First-principles data

According to r2SCAN, Al substituting for Ru at the Σ3 (112)[1-10] symmetric tilt grain boundary in CsCl-type RuAl (substituting for Ru 1.3 Å from the boundary plane, one antisite atom per 0.87 nm²) (remark: not checked against measurements; the host has moments that may be an artifact) has a segregation energy from a substitutional site in bulk RuAl (negative if bound) of -0.64 eV.